Calculated properties

According to DFT-r2SCAN, PdPtAl2 in P21 has a V_zz(Pt) of 1.45 ×10²¹ V/m² and an EFG asymmetry (Pt) of 0.42.
At the HSE06 + SOC level, Mo₂Sr₃N₆ in No. 44 shows an undoped conductivity σ along lattice vector a divided by scattering time τ at 900 K of 0.00013 ×10¹⁸ per Ω m s and an intrinsic electrical conductivity in the c direction divided by the relaxation time at 900 K of 3.9e-05 ×10¹⁸ per Ω m s.
According to HSE06 + SOC, hole transport in tin(IV) sulfide in No. 166 has a Seebeck coefficient at 600 K and a carrier concentration of 1e+18 cm⁻³ of 796 uV/K, a Seebeck coefficient at 600 K and a carrier concentration of 1e+19 cm⁻³ of 598 uV/K, a Seebeck coefficient at 600 K and a carrier concentration of 1e+20 cm⁻³ of 400 uV/K and a Seebeck coefficient at 600 K and a carrier concentration of 1e+21 cm⁻³ of 207 uV/K.
According to r2SCAN + SOC, Co₅TaSc₄ in No. 123 has a magnetic anisotropy constant K of -0.15 MJ/m³ and a MAE of -0.030 meV per magnetic atom.
According to r2SCAN with HSE06 band edges, a native germanium interstitial in pyrochlore yttrium digermanate (at the allowed chemical potentials that minimize its formation energy) (remark: further charges may be stable) has a defect formation energy with E_F halfway between the VBM and CBM of 3.59 eV.
According to DFT-r2SCAN, digold trioxide in No. 43 has a polaronic hole mass of 2.7 m₀.
According to DFT-r2SCAN, NbTa₉O₂₅ in No. 82 has a root mean square atomic displacement (Ta, ⊥ c, 298 K) of 0.058 Å.
At the DFT-r2SCAN level, PaHoN₂Se in No. 107 (remark: 4f levels left out) shows a SOC-corrected formation energy of -2.071 eV atom⁻¹.